Simulation summary

InSbSe3(1 0 0) slab (#62), film 10.1 angstroms in thickness; LDA (remark: doubtful: it includes the strain energy of another functional's geometry); E_surf: 0.5 J m⁻²
Pb2CdSeTe2 (Imm2), (010) surface, 9.3 Å film; PBEsol; E_surf: 0.2 J m⁻²
TiPdAu2 (Pmmn), (100) surface, 9.4 Å film; r2SCAN; E_surf: 1.4 J m⁻²
MnFe2Co3(0 1 0) slab (#65), film 12.0 angstroms in thickness; MEAM (force field); E_surf: 2.1 J m⁻²
FeIrB (Fdd2), (100) surface, 8.4 Å film; r2SCAN+rVV10 (remark: doubtful: it includes the strain energy of another functional's geometry); E_surf: 2.5 J m⁻²
ZrNi4P2(0 0 1) slab (#136), film 7.1 angstroms in thickness; MACE-MPA-0 (machine-learned potential); E_surf: 2.0 J m⁻²
Ti4NiZn(1 1 0) slab (#123), film 4.2 angstroms in thickness; r2SCAN+rVV10 (remark: doubtful: it includes the strain energy of another functional's geometry); E_surf: 2.2 J m⁻²
NbIr3(10-10) slab (#194), film 9.6 angstroms in thickness; LDA (remark: doubtful: it includes the strain energy of another functional's geometry); E_surf: 3.4 J m⁻²
LiSeAsS(0 1 0) slab (#8), film 5.3 angstroms in thickness; optB88-vdW (remark: doubtful: it includes the strain energy of another functional's geometry); E_surf: 0.3 J m⁻²
Sc3SbSe2(0 1 0) slab (#15), film 11.7 angstroms in thickness; PBEsol; E_surf: 0.9 J m⁻²
ordered Hf0.5Zr1.5Pd(1 1 0) slab (#99), film 4.7 angstroms in thickness; r2SCAN; E_surf: 1.8 J m⁻²
Pt5AgZn6 (Cmmm), (010) surface, 6.0 Å film; PBEsol; E_surf: 1.7 J m⁻²